First-principles data

Formula; Symmetry; Case; Functional; Remark; Result; lab value
KTi2F7; Cmmm, orthorhombic; Ti_i⁰, supercell size: 30 atoms; LDA; -; "density of states within about 0.4 eV of the Fermi level 0.456 states/eV per atom; spin polarisation near the Fermi level 80.40 %; net spin moment of the cell 8 μB; largest spin moment on one atom 1.160 μB"; -
Sr3PdCu; P2_1/m, monoclinic; (010) slab, thickness t = 8.3 Å; LDA; -; work function 1.8 eV; -
Ti3SiO8; Cm, monoclinic; V_O⁰ (site 5 of 8), 36-site supercell, all Δμ = 0 relative to the elemental phases; r²SCAN+D3(BJ); doubtful: it includes the strain energy of another functional's geometry; defect formation energy 5.6 eV; -
Zr2RuGa3; P6_3/mmc, hexagonal; (10-10) slab, thickness t = 4.5 Å; HSE06; -; computed band gap 0.0 eV; -
Hf3Nb2C3N2; I4/mmm, tetragonal; -; MACE-MPA-0 (machine-learned potential); -; "shear modulus (Hill average) 178.2 GPa; Young's modulus (Hill average) 444.8 GPa; elastic constant C11 553.2 GPa; elastic constant C12 216.1 GPa; elastic constant C13 143.5 GPa; elastic constant C33 539.2 GPa"; -
AuCu3Sn2Bi2; P3m1, trigonal; (11-20) slab, thickness t = 10.7 Å; r2SCAN; -; surface energy 0.7 J/m²; -
AgIn2SbTe2; Cmc21; -; r2SCAN; -; volume 35 Å³ per atom; -
HfTaCrN3; C2/m, monoclinic; -; PBEsol; -; bulk modulus 283 GPa; -
TiIr8; I4/mmm, tetragonal; (110) slab, thickness t = 5.7 Å; r2SCAN; -; "mean distance to the nearest neighbour 2.633 Å; distance between the film's outermost nuclei 3.638 Å; shortest distance between two atoms 2.628 Å"; -
La8Al2Ge; C2/m, monoclinic; (100) slab, thickness t = 8.8 Å; PBEsol; -; work function 3.0 eV; -
ordered Zr0.75Ti0.25As; P3m1, trigonal; (11-20) slab, thickness t = 7.5 Å; PBEsol; -; surface energy 1.6 J/m²; -
tetragonal calcium chloride; -; -; HSE06; -; "lattice constant a 6.429 Å; lattice constant c 4.189 Å; density 2.129 g/cm³; mean distance to the nearest neighbour 2.751 Å; shortest distance between two atoms 2.751 Å"; CaCl2 (Pnnm): density 2.15 g/cm³ (given as specific gravity)
PtNi3O6; R3; neutral Cu interstitial, 40-atom cell; BLYP+U; doubtful: the moment doesn't fit the electron count, so bands are partly filled on this k-mesh; "net spin moment of the cell 2.744 μB; largest spin moment on one atom 1.698 μB"; -
In3Ga2Sn2; C2/m, monoclinic; (100) slab, thickness t = 10.2 Å; HSE06; doubtful: it includes the strain energy of another functional's geometry; surface energy 0.4 J/m²; -
SnGe11; Pm, monoclinic; V_Ge⁰ (site 4 of 11), in the tin-rich limit, using a cell of 24 atoms; SCAN; doubtful: it includes the strain energy of another functional's geometry; defect formation energy 1.7 eV; -
Na2Li2SrP2; R-3m; (11-20) surface, 4.4 Å film; PBEsol; -; computed band gap 0.6 eV; -
ordered MoS0.5SeTe0.5; Cm, monoclinic; isolated sheet, 2 ML; rVV10; doubtful; electron affinity 4.3 eV; -
Y3Sc3In2N8; Pm, monoclinic; -; HSE06; -; "computed widest gap near the Fermi level 1.589 eV; computed gap between filled and empty levels 1.589 eV"; -
TiMo3S7Se; Pm, monoclinic; -; TM; -; density of states within about 0.4 eV of the Fermi level 0.321 states/eV per atom; -
Pd4AuAl; C2/m, monoclinic; V_Au⁰, supercell size: 36 atoms; HSE06; -; density of states within about 0.4 eV of the Fermi level 0.330 states/eV per atom; -
VMo3Ga2C2; P3m1, trigonal; -; HSE06; -; density of states within about 0.4 eV of the Fermi level 0.455 states/eV per atom; -
HfNiGa; P-62m, hexagonal; Li_Ga, 1/9 substitution; optB88-vdW; doubtful: it includes the strain energy of another functional's geometry; substitution energy 1.4 eV; -
NbWS2Se2; P3m1, trigonal; V_Nb⁰ (next to 6 Se), 48-site supercell, all Δμ = 0 relative to the elemental phases; optB88-vdW; -; defect formation energy 3.6 eV; -
La2Sc2Ge2N; I4/mmm, tetragonal; -; PBEsol; -; bulk modulus 85 GPa; -